* YTiSi in P4/nmm: DFT-HSE06 formation energy per atom -0.7 eV per atom
* Ba3PtAu2As3 in R32: DFT (LDA) (remark: doubtful: it includes the strain energy of another functional's geometry) formation energy per atom -1.0 eV per atom
* Ca5MgS6 in C2/m: r²SCAN+D3(BJ)-ATM formation energy per atom -2.4 eV per atom
* triclinic intermetallic Sr<sub>8</sub>Pt<sub>2</sub>PdAu in P-1: DFT-PBEsol formation energy per atom -0.5 eV per atom
* Cs3RbSr2Ca2As4 in Fmm2: DFT-r2SCAN formation energy per atom -1.0 eV per atom
* trigonal thallium silver rhodium hydride (Tl<sub>2</sub>AgRhH<sub>6</sub>) in P-3m1: WC formation energy per atom 0.0 eV per atom
* rhombohedral InGa<sub>4</sub>P<sub>3</sub>As<sub>2</sub> in R3m: DFT-r2SCAN formation energy per atom -0.4 eV per atom
* trigonal intermetallic SrYPt<sub>2</sub>Zn<sub>2</sub> in P-3m1: PET-OMat-S (machine-learned potential) formation energy per atom -0.8 eV per atom
* rhombohedral Cd<sub>7</sub>Se<sub>5</sub>Te<sub>2</sub> in R3m: DFT-PBEsol formation energy per atom -0.5 eV per atom
* rhombohedral lanthanum ruthenium germanide (LaRuGe<sub>2</sub>) in R-3m: DFT-r2SCAN formation energy per atom -0.7 eV per atom
* tetragonal strontium platinum telluride (SrPtTe) in I4<sub>1</sub>md: DFT-PBEsol formation energy per atom -1.0 eV per atom
* rhombohedral CaSrNF in R3m: MS0 formation energy per atom -1.9 eV per atom